DFT results

Crystal; Symmetry; Case; Functional; Remark; Result
splitting of a free TiF(OH)₂ molecule into neutral Ti(OH)₂ and F fragments; -; -; B2GP-PLYP-D3(BJ)//ωB97X-D3(BJ); not checked against measurements; bond dissociation energy D_0 6.32 eV
h-BN; P63/mmc; interstitial H next to interstitial H, at the measured lattice, charge -1, spin 1/2, about C2h symmetry, nucleus: N with 3 B at 1.44 to 1.46 Å, 3.15 Å from the atom with the most spin, mean of 4 alike; HSE06; this charge is never the stable one; "nitrogen-14 hyperfine interaction tensor eigenvalue closest to zero -0.09 MHz; ¹⁴N principal hyperfine coupling constant (middle by magnitude) -0.26 MHz; largest-magnitude principal value of the ¹⁴N hyperfine tensor 0.63 MHz; core-polarization contribution to the ¹⁴N isotropic hyperfine coupling constant -0.24 MHz"
inward diffusive transport of H at the mixed Ni–Si termination of NiSi(111); -; axes b < a < c, 1.3 H atoms/nm², from its most stable site on the surface to that up to 2.15 Å deep; r2SCAN+rVV10 on rescaled rev-vdW-DF2 geometries; "not checked against measurements; a lower route may have been missed"; ZPE-uncorrected overall barrier 1.44 eV
bare Rh(111) surface; -; "Si atom (in C2H6NSi; bonded to N, and to 3 Rh of the surface) of reacted SiH3(NMe2) (split into C2H6NSi (on Rh) and 3 × H (on Rh)), coverage 1.01 per nm²"; RPBE ΔSCF on r2SCAN+rVV10 geometries; "its lab check passed, but had no case like this; other products may be lower"; Fermi-referenced Si 2p3/2 XPS binding energy calibrated to a single measured peak 99.40 eV
a parallel bilayer of WS2 in AbA AbA stacking; -; under a vertical pressure of 1 GPa, sites lettered from the bottom, anions in capitals; rev-vdW-DF2; "not checked against measurements; sensitive to the choice of valence shells"; "stacking energy (enthalpy) relative to AbA BcB 99.95 meV per unit cell; interlayer separation measured between the facing planes of atoms 3.511 Å"
amorphous SiO₂ with 4.1×10¹⁴ OH/cm²; -; reaction pyrrole → NC4H4* + H* (by N-H scission, opening one of the surface's Si-O bonds), 1.45 nm² cell, gas at 10 Pa; transition-state theory on optB88-vdW//r2SCAN+rVV10; "r2SCAN+rVV10 missed its lab check on sticking probabilities; one patch of a glass that a learned potential made; the adsorbed and transition states count from slightly different forms of the surface; the slab has a lower form; with estimated vibrations"; base-10 logarithm of the unimolecular rate constant from the adsorbed state in s⁻¹ at 250 °C -8.8
free pair of neutral titanium and lanthanum atoms; -; lowest electronic state found, head-on collision, by centre-of-mass energy; scalar-relativistic MP2; "not checked against measurements; far from CCSD(T), as second order isn't enough"; internuclear separation at closest approach for E = 10 eV 1.595 Å
pristine Cu(111); -; "reaction HfCp(NMe2)3 → C11H22HfN3* + H* (by C-H scission; HfCp(NMe2)3 = (cyclopentadienyl)tris(dimethylamido)hafnium) at a full inhibitor layer of CF3COOH (bound by CF3COOH → C2O2F3* + ½ H2; 6.1 per nm²), less one molecule per cell,, 1.48 nm² cell"; r2SCAN+rVV10; "not checked against measurements; a product has no bond to the surface, and might desorb; the inhibitors move aside, over an unknown barrier"; reaction energy before product desorption, relative to the separated reactants -1.54 eV
substitutional In at a site 4.2 Å below the Ru(0001) surface; -; -; rev-vdW-DF2; this method missed its lab check on pure metals; substitutional incorporation energy (In source: gaseous InH₃ minus 3/2 H₂, Ru sink: crystalline Ru) -1.02 eV
an isolated pair of neutral Ar and Cd atoms; -; lowest electronic state found; scalar-relativistic r2SCAN; -; "energy of the highest occupied orbital at an internuclear distance of 1.3 Å -3.82 eV; energy of the highest occupied orbital at an internuclear distance of 1.4 Å -3.83 eV; energy of the highest occupied orbital at an internuclear distance of 1.5 Å -3.87 eV; energy of the highest occupied orbital at an internuclear distance of 1.6 Å -3.95 eV; energy of the highest occupied orbital at an internuclear distance of 1.8 Å -4.17 eV; energy of the highest occupied orbital at an internuclear distance of 2 Å -4.44 eV"
free-standing (100) slab of monoclinic (P21/c) HfO₂ with 6 cation layers; -; with 1 × (O replaced by 2 F) on each face per 27 Å² cell; r2SCAN+rVV10; not checked against measurements; "⟨d(F–cation)⟩ for surface F bound to 1 cation 1.90 Å; average Bader charge q(F) at surface sites with 1 nearest-neighbour cation -0.68 e; average bond length of 2-fold coordinated surface F 2.09 Å; average net atomic charge (Bader) of surface fluorine with 2 cation neighbors -0.73 e; average bond length of 2-fold coordinated surface O 1.95 Å; average net atomic charge (Bader) of surface oxygen with 2 cation neighbors -1.19 e"
gaseous Ti(C14H25N2)2(NMe2)2 (C14H25N2 has SMILES CC(=NC1CCCCC1)[N-]C1CCCCC1); -; from the crystal with space group P21, 2 formula units per primitive cell; rev-vdW-DF2; -; "dipole moment magnitude 1.36 D; ⟨Ti–N⟩ 2.106 Å"
gas-phase reaction PH3 → PH + H2; -; -; r2SCAN-D4//PBE0-D3(BJ); not checked against measurements; enthalpy change of the reaction at 298 K 224.8 kJ/mol
O dangling bond (single Si back-bond) near SiO₂ on Si(001), model no. 2; -; 3.4 Å into the amorphous SiO2 from interface 2, total charge 0, reaction: O-H + H′2 → O-H′ + HH′; HISS; "one path at one site in one model; the same calculation in HSE06 missed its lab check"; "energy barrier from the initial state to the transition state 2.80 eV; ETS − EFS 2.82 eV; reaction energy (negative = exothermic) -0.02 eV"
*CH₃CH(CH₃)OH → *CH₃CH(CH₃)O + *H over Ni(111); -; -; optB88-vdW//rev-vdW-DF2; not checked against measurements; ΔE_rxn (species adsorbed separately) -0.66 eV
gaseous NbO(OMe)2⁺; -; singlet, cation of: dimethoxooxoniobium; ωB97X-D3(BJ); -; energy of zero-point vibrations 2.394 eV
β-Si₃N₄(0001) surface with 6.0 NH₂ groups and 6.0 NH groups per nm²; -; "etch step (*N)2SnF2 + H2O(g) → (*N)SnF2(OH) + *NH (H2O breaking the Sn-N back bond; once the site has reacted with 1 HF; Sn in place of the reacting Si atom; the site also has a dative bond to *NH2), 1.50 nm² cell"; transition-state theory on RPBE//r2SCAN+rVV10; "r2SCAN+rVV10 missed its lab check on barriers; a higher saddle may lie on the way"; "log10 of the reaction rate per free site in s⁻¹ from the gas phase at 1 Torr and 25 °C -22.6; log10 of the reaction rate per free site in s⁻¹ from the gas phase at 1 Torr and 250 °C -12.3; log10 of the reaction rate per free site in s⁻¹ from the gas phase at 1 Torr and 600 °C -6.7; common logarithm of the rate coefficient in s⁻¹ for crossing the barrier from the adsorbed state at 25 °C -15.1"
the gas-phase abstraction Al(CH3)3 + CH3 → Al(CH2)(CH3)2 + CH4; -; -; ωB97X-D3(BJ); -; "Hirshfeld charge of Al in the first product 0.56 e; length of the newly formed C–H bond in the second product 1.10 Å; Mayer bond index for the C-H bond formed in the second product 1.00; charge on the carbon centre in the second product by Hirshfeld partitioning -0.17 e"
added Ru atom in a-ZrO₂; -; charge 0, mean over cells; r²SCAN; "a learned potential made the glass; an electronic state is unsure"; "Bader atomic charge of Ru at the TS of the hop 0.39 e; total magnetic moment at the transition state of migration 0.7 μB; closest-atom distance from Ru in the transition-state configuration for migration 2.01 Å; transition-state strain energy of the glass matrix for migration 3.45 eV"
one Fe atom on free-standing monolayer 1T-PtSe2 with one Se vacancy in the upper face; -; at the transition state for passing through; r2SCAN+rVV10; an electronic state is unsure; E_def(sheet) 2.78 eV
Si3Ge (P-4m2) with C on 0.694% of the Si sites (2.5×10²⁰ cm⁻³); -; ordered alloy, periodic array of neutral dopants, site beside 4 Si, at the undoped r2SCAN lattice, site symmetry -42m, no spin-orbit coupling; TASK on r2SCAN geometries; "not checked against measurements; another form is close in energy, and other methods may prefer it"; "energy of the conduction valley at 0.33 of the way from Γ to Z relative to the band edge (undoped host) 0.254 eV; change on doping in the energy of the conduction valley at 0.33 of the way from Γ to Z relative to the band edge 0.009 eV"
NH₃ on an initially clean (110) surface of RuAl; -; coverage 1.00 per nm², intact; vdW-DF2; -; shortest bond length between an N atom of the adsorbate and an Ru atom of the surface 2.34 Å
TaSi₂; P6₂22; random vacancies on the Si sublattice, 12.2 per 100 lattice sites, or 18% of the Si sites, atoms at rest, averaged over directions; LDA + Kubo-Greenwood on PBEsol geometries; not checked against measurements; "ρ0 186 micro-ohm cm; ratio of residual resistivity ρ0 to defect content 15 μΩ cm per % of sites"
aqueous cleavage of the Si-Si bond of Si(OH)-Si at a corner of a ten-atom cage cut from silicon and capped with H, as on a (111) face (a cluster model of silicon) by F⁻; -; 3 further explicit waters, etchant at 1 mol/L, associative path; PBE0-D3(BJ)/SMD//B3LYP-D4; this method missed its lab check; "free energy of the pre-reaction complex with respect to the isolated reactants at 25 °C 15.9 kJ/mol; Gibbs free energy of the first transition state (Si-F bond formation) relative to the separated reactants at 25 °C 50.1 kJ/mol; G_rel of the 1st intermediate (adduct, T = 25 °C, referenced to separated reactants) 40.1 kJ/mol; Gibbs free energy of the second intermediate (bond cleaved, new group on the central atom) relative to the separated reactants at 25 °C 58.4 kJ/mol; Gibbs energy ΔG of transition state 3 (hydrogen transfer step) with respect to infinitely separated reactants at 25 °C 70.0 kJ/mol; ΔG(separated reactants → product complex) at 25 °C -23.6 kJ/mol"
clean Si(100)-p(2×2) with buckled dimers; -; "surface Si atom (bonded to 3 Si, and to Si of the adsorbate; 0.4 Å below the adsorbate-free surface's top heavy atom) beside intact adsorbed SiH2(NMe2)2, coverage 0.85 per nm²"; r2SCAN ΔSCF on r2SCAN+rVV10 geometries; "its lab check passed, but had no case like this; partly dissociated, with a bond stretched by over 18%"; "Si 2p3/2 XPS binding energy referred to the vacuum level of the surface before adsorption and calibrated to a single measured peak 104.18 eV; Si 2p3/2 core-level shift with respect to the substrate line -0.07 eV; Si 2p3/2 initial-state shift vs. the substrate line -0.09 eV; final-state contribution to the Si 2p3/2 core-level shift relative to the substrate peak 0.02 eV"
m-ZrO₂; -; N-on-O substitution adjacent to interstitial H (N_O–Hᵢ), charge -1, spin 1/2, on the O site with 3 Zr at a mean 2.09 Å, about C1 symmetry, nucleus: Zr with 7 O at 2.03 to 2.30 Å, 3.97 Å from the atom with the most spin; r2SCAN on HSE06 geometries; this charge is never the stable one; atomic spin population (Voronoi partitioning) 0.032 electrons
reaction HfF₂(NH₃)(g) + e⁻ → HfF₂(g) + NH₃⁺(g) + 2e⁻; -; -; PBE0-D3(BJ)//ωB97X-D3(BJ); "not checked against measurements; the spin-orbit correction may lower a closed shell slightly too much"; minimum energy thermochemically required for the reaction at 0 K 10.95 eV
an N vacancy near the interface of Si3N4 on the polar faces of Al0.25Ga0.75N; -; 2.3 Å into the amorphous Si3N4 from interface 2, the N face, (000-1), of Al0.25Ga0.75N against Si3N4, at a site bonded to 3 Si; HSE06; "one site in one model; the glass itself may hold the carrier; includes a wider rearrangement of the stack; the defect moves or rebonds away from this site; not converged with the cell's size; this method missed its lab check"; "+3/-1 trap level above the Al₀.₂₅Ga₀.₇₅N valence band edge 3.04 eV; thermodynamic transition level (+3/-1), energy below the conduction band edge of Al₀.₂₅Ga₀.₇₅N 0.69 eV; E(+3/-1) − EV, with EV of amorphous Si₃N₄ 2.45 eV; E_CBM(a-Si₃N₄) − ε(+3/-1) 1.99 eV"
one F atom replacing one O atom in a-Ga₂O₃; -; charge +1, as a fluoride ion, with F bonded to Ga at 2.06 Å, Ga at 2.13 Å, Ga at 2.16 Å; r²SCAN; a learned potential made the glass; "wavenumber of the highest harmonic normal mode of the defect in a frozen host 305 cm-1; Bader charge of that F -0.79 e"
gaseous MoH2Cl4⁺; -; doublet, in loosely held pieces, cation of: tetrachlorodihydridomolybdenum; ωB97X-D3(BJ); -; "energy of zero-point vibrations 0.490 eV; min. harmonic vib. freq. 53 cm-1; highest harmonic frequency ω_max 4390 cm-1"
Σ17(223) coincidence site lattice boundary between fcc silver grains tilted symmetrically about [11̄0]; -; -; PBEsol + Landauer transport; "the same calculation in r2SCAN missed its lab check; a lower structure may exist"; "ASR (area-specific resistance) 0.180 fΩ m²; mean reflection coefficient for electrons 13.4 %; Landauer–Büttiker conductance per unit area 0.7444 ×10¹⁵ S/m²"
corundum (Al₂O₃); -; Ga-on-Al substitution (GaAl), charge +1, spin 1/2, about C1 symmetry, nucleus: Ga with 5 O at 1.83 to 2.04 Å, part of the defect, 2.4 Å from the atom with the most spin; HSE06; the isotropic part lacks core polarization; "principal value of A(⁶⁹Ga) closest to zero -52.4 MHz; middle principal value of A(⁶⁹Ga) by magnitude -56.6 MHz; largest-magnitude principal value of the ⁶⁹Ga hyperfine tensor -57.1 MHz"